DFT results

* KBiSe2 (R-3m): r2SCAN+rVV10 electron eff. mass (ab plane) 0.15 m0, effective electron mass in the c direction 1.5 m0
* lithium calcium fluoride Li2Ca5F12 (No. 12): r2SCAN m_e* along b 0.60 m0, effective mass of electrons along the crystallographic a axis 0.63 m0, electron effective mass perpendicular to the ab plane 0.70 m0
* C5H7Cl2NO2 (No. 14): r2SCAN+rVV10 m_e* along b 3.0 m0, conduction-band effective mass at 14° from the a axis 3.1 m0, electron effective mass at 14° from c* 8.3 m0
* Dy4Si2O7S3 (No. 141): r2SCAN electron eff. mass (ab plane) 2.0 m0, effective electron mass in the c direction 1.0 m0
* antimony telluroiodide (No. 12): r2SCAN+rVV10 m_e* along b 0.19 m0, electron effective mass at 4° from c* 0.23 m0, conduction-band effective mass at 4° from the a axis 1.2 m0
* SnMgGe2Cl8 (No. 2): r2SCAN+rVV10 electron m* at 18° relative to [111] 0.55 m0, electron m* at 14° relative to [1−10] 2.0 m0, electron m* at 16° relative to [01−1] 4.0 m0
* nickel hafnium sulfide NiHf2S4 (No. 8): r2SCAN effective electron mass at 5° to the c direction 0.65 m0, conduction-band effective mass 5° off the bc-plane normal 0.96 m0, m_e* along b 0.97 m0
* C15H17N3O (No. 2): r2SCAN+rVV10 effective electron mass along a direction 3° from [010] 1.8 m0, electron m* at 31° relative to [10−1] 21 m0, electron m* at 14° relative to [1−11] 42 m0
* YTeBr (No. 59): r2SCAN+rVV10 m_e* along b 0.79 m0, effective mass of electrons along the crystallographic a axis 0.89 m0, effective electron mass in the c direction 1.5 m0
* C14H10MnN6O4 (No. 9): r2SCAN+rVV10 conduction-band effective mass at 2° from the a axis 7.3 m0, m_e* along b 8.6 m0, electron effective mass at 2° from c* 25 m0
* lithium manganese tungsten oxide Li4MnWO6 (No. 5): r2SCAN+U conduction-band effective mass 7° off the bc-plane normal 1.8 m0, m_e* along b 2.2 m0, effective electron mass at 7° to the c direction 2.6 m0
* thallium strontium iodide Tl2Sr3I8 (No. 12): r2SCAN+rVV10 electron m* at 24° relative to [101] 0.42 m0, m_e* along b 0.59 m0, electron m* at 17° relative to [10−1] 2.3 m0
* rubidium manganese tungsten oxide RbMnW2O8 (No. 12): r2SCAN+U m_e* along b 26 m0, effective mass of electrons along the crystallographic a axis 48 m0
* C6H10Cl4CuN8 (No. 14): r2SCAN+rVV10 effective electron mass in the c direction 5.0 m0, m_e* along b 6.9 m0
* hafnium tantalum molybdenum oxide HfTaMoO6 (No. 163): r2SCAN+U electron eff. mass (ab plane) 1.2 m0, effective electron mass in the c direction 1.3 m0
* Cs2HgTl2Te2 (C2/m): r2SCAN+rVV10 conduction-band effective mass at 5° from the a axis 0.39 m0, m_e* along b 0.43 m0, electron effective mass at 5° from c* 0.87 m0
* manganese fluoride MnF6 (No. 2): r2SCAN+U+rVV10 effective electron mass at 9° to the c direction 2.4 m0, effective electron mass along a direction 10° from [010] 12 m0
* potassium magnesium cobalt hydride KMgCoH6 (No. 149): r2SCAN electron eff. mass (ab plane) 1.8 m0, effective electron mass in the c direction 1.0 m0
* HfHg3S2Cl6 (No. 14): r2SCAN+rVV10 electron m* at 8° relative to [10−1] 0.73 m0, m_e* along b 0.81 m0, electron m* at 29° relative to [101] 0.89 m0
* strontium gallium phosphide Sr3Ga2P4 (No. 58): r2SCAN+rVV10 effective electron mass in the c direction 0.14 m0, effective mass of electrons along the crystallographic a axis 1.3 m0, m_e* along b 1.7 m0
* MnCs2ICl6 (No. 139): r2SCAN+U+rVV10 electron eff. mass (ab plane) 0.26 m0
* ZnBeTe2 (Cm): r2SCAN+rVV10 effective electron mass at 2° to the c direction 0.22 m0, m_e* along b 0.51 m0, conduction-band effective mass 2° off the bc-plane normal 1.4 m0
* cesium lithium gold chloride Cs2LiAuCl6 (No. 139): r2SCAN+rVV10 electron eff. mass (ab plane) 3.2 m0, effective electron mass in the c direction 7.9 m0
* potassium tantalum sulfide K4Ta2S11 (No. 2): r2SCAN+rVV10 effective electron mass at 11° to the c direction 2.2 m0, electron m* at 11° relative to [110] 4.0 m0, electron m* at 30° relative to [1−11] 10 m0